HSE06 gives a defect pair of a substitutional Al impurity at the B site and a substitutional C impurity at the B site in h-BN (at the measured lattice, charge 0, spin 1/2, about C1 symmetry, nucleus: Al with 4 N at 1.75 to 2.09 Å, part of the defect, 2.72 Å from the atom with the most spin) (remark: the isotropic part lacks core polarization) an aluminum-27 A-tensor principal value closest to zero of 20.5 MHz, a ²⁷Al principal hyperfine constant A<sub>ii</sub> (middle in magnitude) of 21.7 MHz and a principal ²⁷Al hyperfine coupling of largest magnitude of 28.9 MHz.

HSE06 gives a defect pair of a substitutional Hf impurity at the Al site and a substitutional Sc impurity at the Al site in AlN (charge 0, spin 1/2, about C1 symmetry, nucleus: Al with 4 N at 1.84 to 1.91 Å, 3.14 Å from the atom with the most spin) (remark: the isotropic part lacks core polarization) an aluminum-27 A-tensor principal value closest to zero of 15.7 MHz, a ²⁷Al principal hyperfine constant A<sub>ii</sub> (middle in magnitude) of 16.2 MHz and a principal ²⁷Al hyperfine coupling of largest magnitude of 18.4 MHz.

HSE06 predicts that a defect pair of a substitutional C impurity at the O site and a substitutional F impurity at the O site in corundum (Al<sub>2</sub>O<sub>3</sub>) (charge 0, spin 1/2, about C1 symmetry, nucleus: Al with 4 O at 1.79 to 1.98 Å and 1 C at 1.93 Å, 1.93 Å from the atom with the most spin) (remark: the isotropic part lacks core polarization) has an aluminum-27 A-tensor principal value closest to zero of 30.7 MHz, a ²⁷Al principal hyperfine constant A<sub>ii</sub> (middle in magnitude) of 31.2 MHz and a principal ²⁷Al hyperfine coupling of largest magnitude of 45.5 MHz.

HSE06 gives a defect pair of a substitutional Al impurity at the Si site and a substitutional F impurity at the O site in ZrSiO<sub>4</sub> (I4<sub>1</sub>/amd, tetragonal) (charge -1, spin 1/2, about Cs symmetry, nucleus: Al with 3 O at 1.70 to 1.71 Å and 1 F at 1.74 Å, part of the defect, 3.86 Å from the atom with the most spin) (remark: the isotropic part lacks core polarization) an aluminum-27 A-tensor principal value closest to zero of -0.15 MHz, a ²⁷Al principal hyperfine constant A<sub>ii</sub> (middle in magnitude) of -0.48 MHz and a principal ²⁷Al hyperfine coupling of largest magnitude of 0.50 MHz.

HSE06 predicts that Al on Zr's site next to Sc on Zr's site in monoclinic ZrO2 (P21/c) (charge -1, spin 1/2, about C1 symmetry, nucleus: Al with 6 O at 1.86 to 2.05 Å, part of the defect, 2.05 Å from the atom with the most spin) (remark: this charge is never the stable one; the isotropic part lacks core polarization) has an aluminum-27 A-tensor principal value closest to zero of -16.8 MHz, a ²⁷Al principal hyperfine constant A<sub>ii</sub> (middle in magnitude) of -19.6 MHz and a principal ²⁷Al hyperfine coupling of largest magnitude of -19.6 MHz.

HSE06 predicts that a defect pair of a substitutional Al impurity at the Ga site and a F interstitial defect in GaN (charge 0, spin 1/2, about Cs symmetry, nucleus: Al with 1 F at 1.72 Å and 3 N at 1.87 to 1.88 Å, part of the defect, 3.11 Å from the atom with the most spin) (remark: this charge is never the stable one; the isotropic part lacks core polarization) has an aluminum-27 A-tensor principal value closest to zero of -1.49 MHz, a ²⁷Al principal hyperfine constant A<sub>ii</sub> (middle in magnitude) of -3.30 MHz and a principal ²⁷Al hyperfine coupling of largest magnitude of -3.58 MHz.